Computed values

| Crystal | Symmetry | Case | Method | Conduction-band effective mass [m_e] |
|---|---|---|---|---|
| InAlPAs | P3m1, no. 156 | -1.5% axial strain in the [1-100] direction | r2SCAN+D3(BJ) | 0.37 |
| GeH3BCl5NSi | P21/m | at 1 GPa | rVV10 | 2.03 |
| Bi4SSeTe4 | Cm, no. 8 | - | LDA | 0.15 |
| C2H4N2Se2 | P2_1/c, no. 14 | cell parameters taken from C2H4N2S2 | r²SCAN | 1.09 |
| Ca3GeO5 | P-43m, no. 215 | -1.5% (001) biaxial strain, out-of-plane dimension fixed | PBEsol | 0.42 |
| GaS | R-3m, no. 166 | -1.2% axial strain in the [11-20] direction | rev-vdW-DF2 | 0.19 |
| Na3TaSe4 | I-42m, no. 121 | - | r²SCAN | 1.08 |
| Sr12Si3GeO4 | Pm, no. 6 | -3% axial strain in the [001] direction | r²SCAN | 0.17 |